Calculated properties

Oxygen hopping between interstitial positions in V2AlC [#194] (transition state (highest barrier) for 3D diffusion, O surrounded by 6 V, host C off its lattice positions) was studied in r2SCAN, where its shortest O-V interatomic distance equals 1.94 Å and its off-center displacement of O from the vacancy at the nearest ideal C site equals 0.11 Å.

Within RPBE on rescaled r2SCAN geometries, the V_Ru–Ar complex in RuSi [#221] (remark: not checked against measurements; the small cell strains the interstitial, raising its energy) is found to have a log₁₀(N_vac/N_host) for a trapped Ar fraction of 0.5 at T = 100 °C of -63.6, a log₁₀(N_vac/N_host) for a trapped Ar fraction of 0.5 at T = 400 °C of -34.9 and a log₁₀(N_vac/N_host) for a trapped Ar fraction of 0.5 at T = 800 °C of -21.6.